First-principles data

Formula & Symmetry & System & Method & Remark & Result \\
\hline
VZr2S6 & #162 & - & BEEF-vdW & - & density of states within about 0.4 eV of the Fermi energy 0.438 states/eV per atom; DOS spin polarization near E_F 90.82 %; largest on-site spin moment 1.085 μB \\
Ba3Mn2S6 & #139 & - & PBEsol+SOC & - & density of states within about 0.4 eV of the Fermi energy 0.334 states/eV per atom; largest on-site spin moment 3.598 μB; highest atom-resolved orbital moment m_L in absolute value 0.002 μB \\
NbF4 & #14 & on the lattice of VF4 & rVV10 & - & density of states within about 0.4 eV of the Fermi energy 0.538 states/eV per atom; highest phonon frequency at q = 0 for the cell used in the calculation 643.6 cm-1 \\
Ga3AlPBi3 & #25 & - & DFT (PBEsol) & - & density of states within about 0.4 eV of the Fermi energy 0.090 states/eV per atom; Hill shear modulus 25.36 GPa; VRH-averaged elastic modulus E 64.99 GPa; highest phonon frequency at q = 0 for the cell used in the calculation 351.1 cm-1; VRH Poisson's ratio 0.281; aggregate compressional wave velocity V_P 3.569 km s⁻¹ \\
Hf2Ti2Al3 & #191 & - & DFT-LDA & - & density of states within about 0.4 eV of the Fermi energy 0.598 states/eV per atom \\
Ta2NbTiS8 & #25 & - & r2SCAN+SOC & - & density of states within about 0.4 eV of the Fermi energy 0.471 states/eV per atom; largest on-site spin moment 0.339 μB; highest atom-resolved orbital moment m_L in absolute value 0.017 μB \\
Hf3Ti3In2 & C222 & - & WC & doubtful: the average over energy may be far from the value at the Fermi level itself, and can even change the other way & density of states within about 0.4 eV of the Fermi energy 1.004 states/eV per atom \\
Sn7Ge6PbSi2 & #6 & - & HISS & - & density of states within about 0.4 eV of the Fermi energy 0.028 states/eV per atom; mixing energy relative to Sn7Ge6Si3 and Sn7Ge6Pb3 in the Pm structure 16.66 meV per atom \\
Y4Co2Pt2BC & #139 & - & DFT-LDA & - & density of states within about 0.4 eV of the Fermi energy 0.611 states/eV per atom \\
TiAlB4 & #191 & 1 + 1 superlattice & rSCAN & - & density of states within about 0.4 eV of the Fermi energy 0.228 states/eV per atom \\
Ti3Nb3C4Si2 & #156 & - & MS1 & - & density of states within about 0.4 eV of the Fermi energy 0.356 states/eV per atom \\
Co3NiSi8 & Pm-3m & +4.5% biaxial strain in the (110) plane & WC & - & density of states within about 0.4 eV of the Fermi energy 0.321 states/eV per atom; strain energy per atom 43.65 meV per atom; ⟨σ_∥⟩ (tension positive) 10.04 GPa \\
Ta3C2 & #127 & - & HSE06 hybrid DFT & - & density of states within about 0.4 eV of the Fermi energy 0.322 states/eV per atom; highest phonon frequency at q = 0 for the cell used in the calculation 579.2 cm-1 \\
Ta3P5 & Cmcm & - & DFT-LDA & - & density of states within about 0.4 eV of the Fermi energy 0.542 states/eV per atom \\
La2NiIr & #8 & - & optB88-vdW & - & density of states within about 0.4 eV of the Fermi energy 1.057 states/eV per atom; mixing energy relative to LaIr and LaNi in the R-3m structure -54.48 meV per atom \\
CdMnSn & #129 & - & PBEsol+SOC & not the ground state & density of states within about 0.4 eV of the Fermi energy 0.715 states/eV per atom; largest on-site spin moment 3.381 μB; highest atom-resolved orbital moment m_L in absolute value 0.014 μB \\
MgZn3Zr4Rh4 & #107 & - & optB88-vdW & - & density of states within about 0.4 eV of the Fermi energy 0.624 states/eV per atom \\
In3Al3P5Bi & #156 & - & optB86b-vdW & - & density of states within about 0.4 eV of the Fermi energy 0.157 states/eV per atom \\
PbGeSi & #2 & - & r2SCAN meta-GGA & - & density of states within about 0.4 eV of the Fermi energy 0.108 states/eV per atom; highest phonon frequency at q = 0 for the cell used in the calculation 412.2 cm-1 \\
BaMgAu2Sn & #22 & - & SG4 & - & density of states within about 0.4 eV of the Fermi energy 0.500 states/eV per atom \\
BaSrAg2Ge6 & #38 & - & HSE06 hybrid DFT & - & density of states within about 0.4 eV of the Fermi energy 0.233 states/eV per atom; highest phonon frequency at q = 0 for the cell used in the calculation 213.1 cm-1; mixing energy relative to SrAgGe3 and BaAgGe3 in the I4mm structure 1.448 meV per atom \\
LuScIn4S8 & C2/m & -3% biaxial strain in the (010) plane, other dimensions held & SG4 & - & density of states within about 0.4 eV of the Fermi energy 0.369 states/eV per atom \\
Hf2Pb & #140 & - & r2SCAN+rVV10 & - & density of states within about 0.4 eV of the Fermi energy 0.397 states/eV per atom \\
MnCo3Al2 & #123 & - & TASK & - & density of states within about 0.4 eV of the Fermi energy 0.638 states/eV per atom; DOS spin polarization near E_F -20.26 %; largest on-site spin moment 3.529 μB \\
BaEu5Ca2Mg4 & #139 & - & r2SCAN meta-GGA & - & density of states within about 0.4 eV of the Fermi energy 2.077 states/eV per atom; DOS spin polarization near E_F 58.94 %; highest phonon frequency at q = 0 for the cell used in the calculation 174.1 cm-1; largest on-site spin moment 7.167 μB \\
Mo6RuAlC4 & #187 & on the lattice of Ti6RuAlC4 & DFT (PBEsol) & - & density of states within about 0.4 eV of the Fermi energy 0.649 states/eV per atom \\
In2Ga5P3Bi4 & R3m & - & r2SCAN meta-GGA & - & density of states within about 0.4 eV of the Fermi energy 0.069 states/eV per atom \\
AuPdSn & #44 & - & vdW-DF3-opt2 & - & density of states within about 0.4 eV of the Fermi energy 0.392 states/eV per atom \\
InGaAl4N4P2 & #8 & - & r2SCAN meta-GGA & - & density of states within about 0.4 eV of the Fermi energy 0.057 states/eV per atom; highest phonon frequency at q = 0 for the cell used in the calculation 722.7 cm-1; mixing energy relative to InAl2N2P and GaAl2N2P in the P3m1 structure -1.412 meV per atom \\
NbS & #187 & - & HSE06 hybrid DFT & - & density of states within about 0.4 eV of the Fermi energy 0.505 states/eV per atom \\
Pd3Ag & #166 & - & r2SCAN meta-GGA & - & density of states within about 0.4 eV of the Fermi energy 0.892 states/eV per atom \\
AuGeSb & #198 & - & r2SCAN meta-GGA & doubtful & density of states within about 0.4 eV of the Fermi energy 0.336 states/eV per atom \\